Simulation summary

compound  symmetry  system  theory  remark  result
reaction of adsorbed MoOCl$_{4}$ with adsorbed B to give adsorbed MoOCl$_{3}$ and adsorbed BCl on Mo(110) pre-covered with 23.2 B atoms per nm²  -  1.12 nm² cell  RPBE//rev-vdW-DF2  this method puts whole depositions too far uphill; an adsorbed state may be short-lived  reaction energy (each species adsorbed separately) -1.32 eV
a-InGaZnO$_{4}$  -  O atom (bonded to 1 In, 1 Ga and 1 Zn; 3.01 Å from the defect) at interstitial H (charge -1; as H on metal; nearest metals Ga at 1.7 Å, Zn at 1.7 Å, Ga at 3.0 Å, In at 3.3 Å and Ga at 3.4 Å)  LAK on r2SCAN geometries  such values missed their lab check; a learned potential made the glass; the structure isn't a minimum in HSE06; usually not the lowest form at this charge  quadrupole coupling C_Q of ¹⁷O 4.68 MHz
alpha-quartz SiO2  P3221  Al on Si's site next to interstitial F, charge +1, spin 1/2, about C1 symmetry, nucleus: Si with 4 O at 1.59 to 1.66 Å, 1.66 Å from the atom with the most spin  PBEsol on HSE06 geometries  a lower, rearranged state exists; HSE06, which gave the structure, may spread the hole too far  net spin on the atom (in its Voronoi cell) -0.007 electrons
gas-phase reaction between SiF$_{4}$ and SiH$_{3}$ yielding SiF$_{3}$ and SiH$_{3}$F by abstraction  -  -  PBE0-D3(BJ)//ωB97X-D3(BJ)  the same calculation in ωB97M-V missed its lab check on activation energies  activation enthalpy at 298 K (from separated reactants, doublet path) 105.7 kJ/mol
CH$_{2}$CH + O → CH$_{2}$C + OH reaction with all species adsorbed on Ru(0001)  -  -  harmonic transition-state theory on RPBE//rev-vdW-DF2  -  log10 of the forward rate constant in s⁻¹ (200 °C, per site at unit coverages) 0.6; log10 of the forward rate constant in s⁻¹ (300 °C, per site at unit coverages) 2.8; log10 of the forward rate constant in s⁻¹ (400 °C, per site at unit coverages) 4.4; log10 of the backward rate constant in s⁻¹ (300 °C, per site at unit coverages) 4.1
coherent epitaxial Cu film on Ir(110)  -  -  rev-vdW-DF2  the same calculation in r2SCAN+rVV10 missed its lab check on wetting  energy per atom to add monolayer 1 from the unstrained bulk metal (negative if it wets) -0.62 eV; energy per atom to add monolayer 2 from the unstrained bulk metal -0.05 eV; energy per atom to add monolayer 3 from the unstrained bulk metal 0.09 eV; change in surface energy from the first monolayer, against the bulk metal -0.95 J/m²; binding energy per atom of the first monolayer against free atoms (positive if bound) 4.22 eV; energy per atom to bury the first monolayer under the substrate's top layer 1.00 eV
amorphous HfO2 with 6.7 OH per nm²  -  reaction O-H* + HfCp(NMe2)3 → O-Hf(C5H5)(NMe2)2* + HNMe2 (HfCp(NMe2)3 = (cyclopentadienyl)tris(dimethylamido)hafnium) at a full inhibitor layer of butanoic acid (bound by nPrCOOH + OH* → C4H7O2* + H2O; 5.0 per nm²), 1.19 nm² cell  rev-vdW-DF2//r2SCAN+rVV10  not checked against measurements; from a constrained structure, not a true saddle; one patch of a glass that a learned potential made  transition-state energy (relative to the separated reactants) 8.36 eV; activation barrier (from the adsorbed state) 9.01 eV; shift of the transition-state energy by the inhibitor (inhibited less uninhibited surface, each at its best site) 9.76 eV
free-standing fluorite (Fm-3m) CeO$_{2}$(100) slab with 7 cation layers  -  bare  r2SCAN+rVV10  the same calculation in HSE06 missed its lab check; the k-mesh can miss a band edge  ionisation energy (from the bulk band edge, mean of both faces) 7.57 eV
rearranged configuration of the OH-covered amorphous Al$_{2}$O$_{3}$ surface after exchange of 5.4 OH groups per nm² for Cl  -  reaction OH(surface) + HCl(g) → Cl(surface) + H2O(g), 1.11 nm² cell  RPBE//r2SCAN+rVV10  not checked against measurements; a rebuilt layer, which a real surface needn't reach; one patch of a glass that a learned potential made  mean reaction energy (from zero up to this coverage) -0.05 eV; mean reaction energy (from 3.6 per nm² up to this coverage) 0.09 eV
Si in place of Al at the Σ = 3 (112) symmetric tilt grain boundary (tilt axis [1$\bar{1}$0]) in L1_2 Al$_{3}$Sc  -  one solute atom per 1.64 nm²  r²SCAN  not checked against measurements; the host has moments that may be an artifact; the cut leaves faces that lie above the crystal's plain ones  Rice-Wang change in the work of separation per solute atom (negative if embrittling) (solute at its most stable site on either fracture surface) -0.27 eV; change in the work of separation per area (solute at its most stable site on either fracture surface) -0.03 J/m²; free-surface segregation energy from a substitutional site in bulk Al3Sc (negative if bound) (solute at its most stable site on either fracture surface) -0.93 eV
amorphous mixed oxide of indium, gallium and zinc in the atomic proportions 5:1:3  -  In atom (bonded to 5 O; to 6 O without the defect; 2.41 Å from the defect) at an O vacancy (charge +2; the missing O was bonded to 3 In; nearest metals In at 2.1 Å, In at 2.4 Å, In at 2.5 Å, Ga at 3.1 Å and Zn at 3.5 Å)  r²SCAN  not checked against measurements; a learned potential made the glass; without the cell's charged background, about 0.2 eV higher per unit of positive charge; with the core hole its sign may differ  initial-state In 1s binding-energy shift (relative to its element's mean in the defect-free film) 0.18 eV; initial-state In 1s binding-energy shift (relative to the same atom without the defect) 0.60 eV
pre-reactive complex for the oxidative addition reaction PtCl2(CO) + SiH2Cl2 → Pt(SiH2Cl)Cl3(CO) in the gas phase  -  singlet state  ωB97X-D3(BJ)  -  entropy at 298 K and 1 bar relative to the separated reactants -166.4 J/(mol K); Cl-Si distance (additional bond between the two reactants) 2.96 Å; Cl-Si Mayer bond order (additional bond between the two reactants) 0.17; total Hirshfeld charge on the first reactant's atoms -0.14 e
MoOCl$_{4}$···H$_{2}$O$_{2}$ precursor complex on the gas-phase protolysis pathway to MoO(OOH)Cl$_{3}$ + HCl  -  singlet  ωB97X-D3(BJ)  -  Mo-Cl distance (bond that the reaction breaks) 2.33 Å; Mo-Cl Mayer bond order (bond that the reaction breaks) 0.98; H-O distance (bond that the reaction breaks) 0.98 Å; H-O Mayer bond order (bond that the reaction breaks) 0.94; Mo-O distance (bond that the reaction forms) 2.48 Å; Mo-O Mayer bond order (bond that the reaction forms) 0.26
the gas-phase reaction Hf(iPr)(OMe)3 → HfH(OMe)3 + propene  -  -  PBE0-D3(BJ)  -  magnitude of the transition state's imaginary frequency 404 cm-1; C-H distance in the transition state (breaking bond) 1.717 Å; Hf-C distance in the transition state (breaking bond) 2.496 Å; Hf-H distance in the transition state (forming bond) 1.905 Å
RuAl (ruthenium aluminide)  Pm$\bar{3}$m  (210)-oriented surface, outer planes as cut: Al/Ru/Al/Ru at depths of 0.0/0.7/1.3/2.0 Å  r2SCAN+rVV10//rev-vdW-DF2  not checked against measurements  work function 4.37 eV
Σ5 (430)/(100)[001] asymmetric tilt grain boundary in diamond-cubic Si  -  -  r²SCAN  -  shortest Si-Si distance 2.31 Å
Ni(CH3N(CH3)CH2CHN(CH3)CH3)Cl2 adsorbed on Ni(111)  -  -  RPBE//rev-vdW-DF2  the same calculation in rev-vdW-DF2 missed its lab check; some starts fell apart, so it may be short-lived  formation energy (against Ni(s), CH4(g), NH3(g), HCl(g) and H2(g)) 7.03 eV
amorphous In-Zn oxide (In:Zn = 1:3)  -  Zn atom (bonded to 4 O at 1.93 to 2.06 Å), defect-free, quenched sample 3  r²SCAN  such values missed their lab check; a learned potential made the glass  quadrupole coupling C_Q of ⁶⁷Zn -13.7 MHz; field-gradient asymmetry η 0.56
formerly bare MgO(100) after exchanging 0.7 O per nm² for Br at 2 Br per O  -  1.41 nm² cell  r2SCAN+rVV10  -  number of broken back bonds in the cell 0.0
RuH(PF$_{3}$)$_{2}$* ⟶ RuH(PF$_{3}$)* + PF$_{3}$* dissociation on the mixed Ru/Si-terminated (110) facet of RuSi (CsCl type)  -  -  RPBE//rev-vdW-DF2  this method puts whole depositions too far uphill  reaction energy (each species adsorbed separately) 0.09 eV
Cu(110) (clean) vs. a-HfO$_{2}$ (6.7 OH nm⁻²)  -  initial uptake of tetrakis(dimethylamido)hafnium after the inhibitor butanethiol (100 Pa; a full layer wherever it stays), precursor at 10 Pa  transition-state theory on rev-vdW-DF2//r2SCAN+rVV10 (no better than guessing on published processes)  this method missed its lab check on sticking probabilities; first steps on ideal surfaces, not a film's selectivity; one patch of a glass that a learned potential made; the limits are for a further step that takes 1 s or no time; this approach missed its lab check on selectivity; uptake on Cu(110) is rough; uptake on HfO2 may be too low  lower limit of log10 of the uptake rate on Cu(110) over that on HfO2 (150 °C) -47.8; lower limit of log10 of the uptake rate on Cu(110) over that on HfO2 (250 °C) -40.2; upper limit of log10 of the uptake rate on Cu(110) over that on HfO2 (150 °C) -25.2; upper limit of log10 of the uptake rate on Cu(110) over that on HfO2 (250 °C) -20.0
β-silicon nitride  -  P replacing Si paired with B replacing Si, charge 0, atom: B with 4 N at 1.56 to 1.77 Å, part of the defect  r²SCAN  -  Bader charge of B (ground state) 2.22 e
monolayer of MoS2, then modified (added O: 0.7 per nm²)  -  recoil ejection of SO from the surface, kick along the outward normal to the group SO as a whole, which has 3 S-Mo bonds to the surface and whose S lies 1.47 Å below the highest atom, 1.40 nm² cell at 0 K, one trajectory after a recoil of 4.398 eV  r2SCAN molecular dynamics  -  largest displacement in the slab (as the SO comes clear) 0.17 Å
HfO$_{2}$ in the polar orthorhombic Pca2_1 structure with Gd replacing 6.25% and Ti replacing 3.12% of the cations, charge-balanced by vacancies on 1.56% of the O sites  -  stress-free, one quasi-random Hf29Gd2TiO63 cell, uniform polarization reversal through the tetragonal structure  GGA-PBEsol  the same calculation in r2SCAN+rVV10 missed its lab check; the tetragonal structure is distorted; real films switch at far lower fields  intrinsic coercive field from the path's steepest slope (forward) 12.6 MV/cm; intrinsic coercive field from the path's steepest slope (backward) 16.4 MV/cm
single gas-phase pair of neutral Ne and Ni atoms  -  lowest electronic state found, spin-unrestricted  scalar-relativistic r2SCAN  -  expectation value of S² (1 Å apart) 0.00; expectation value of S² (1.1 Å apart) 0.00; expectation value of S² (1.2 Å apart) 0.00; expectation value of S² (1.3 Å apart) 0.00; expectation value of S² (1.4 Å apart) 0.15; expectation value of S² (1.5 Å apart) 0.46
adsorbate-free Ir(111)  -  C atom (bonded to 3 C and Pt) of intact adsorbed Pt(MeCp)Me3, coverage 0.98 per nm²  PBEsol ΔSCF on r2SCAN+rVV10 geometries  not checked against measurements  core-level C 1s binding-energy shift (relative to C bonded to 3 C and Pt in gaseous Pt(MeCp)Me3, after adding the adsorbate-free surface's work function) -0.40 eV
substitutional defect Al_In in an unsupported InSe sheet one monolayer thick  -  -  rev-vdW-DF2  not checked against measurements  formation energy when neutral (from fcc Al and solid In) -0.56 eV
adsorbate-free W(110)  -  surface W atom (bonded to H and 10 W; level with the adsorbate-free surface's top heavy atom; one of 2 alike) beside reacted MeSH (split into CH3S (on W) and H (on W)), coverage 0.88 per nm²  PBEsol ΔSCF on r2SCAN+rVV10 geometries  its lab check passed, but had no case like this; other products may be lower  core-level W 4f7/2 binding energy (from the Fermi level, calibrated to one measured line) 31.20 eV; core-level W 4f7/2 binding-energy shift (relative to the substrate's own line) -0.19 eV
Chevrel phase Mo$_{6}$CdS$_{8}$  -  r2SCAN structure  r2SCAN + Boltzmann transport with a constant mean free path  not checked against measurements  transverse orbital magnetoresistance Δρ/ρ (averaged over three axes, with field times mean free path at 100 T nm) 1.4 %; transverse orbital magnetoresistance Δρ/ρ (averaged over three axes, with field times mean free path at 1000 T nm) 35 %; longitudinal orbital magnetoresistance Δρ/ρ (averaged over three axes, with field times mean free path at 100 T nm) 0.99 %; longitudinal orbital magnetoresistance Δρ/ρ (averaged over three axes, with field times mean free path at 1000 T nm) 23 %
cubic yttria  -  In replacing Y, on the 8a site with 6 O neighbours at a mean 2.28 Å  r²SCAN  this charge state isn't settled  distance from the In atom to its nearest neighbour, O (charge +1) 2.18 Å; displacement of the In atom from the lattice site (charge +1) 0.10 Å
gas-phase reaction CH3CH2OH + Si(O)(OSiH3)3 → CH3CHOH + Si(OH)(OSiH3)3  -  second reactant: a molecular model of a non-bridging oxygen, which is an Si-O radical; surface modeled: silica  PW6B95-D3(BJ)//ωB97X-D3(BJ)  not checked against measurements  reaction enthalpy at 298 K -114.1 kJ/mol
gas-phase dissociative ionization e⁻ + Ru(C2Me2)(CO)3 → Ru(CO)3⁺ + MeC≡CMe + 2 e⁻  -  C2Me2: 2-butyne  r2SCAN-D4//ωB97X-D3(BJ)  not checked against measurements  thermochemical threshold energy at 0 K 9.75 eV